{"compound": "trigonal SrSi4O9", "space_group": "P321, trigonal", "method": "hybrid DFT (HSE06)", "electron Fermi-surface complexity factor calculated with the HSE06 hybrid functional": 1, "minimum eigenvalue of the electron effective mass tensor at the HSE06 level [m_e]": 0.48, "effective mass m* of electrons along the axis of largest mass from the HSE06 hybrid functional [m_e]": 0.56, "minimum vertical separation between the two lowest conduction bands near the CBM (HSE06) [eV]": 0.76, "assured electron complexity factor (HSE06)": 1, "assured electron density-of-states effective mass (HSE06) [m_e]": 0.52}